Calculated properties

- beta-BiCsS2: r²SCAN+rVV10 magnetic moment 0.0 μB/atom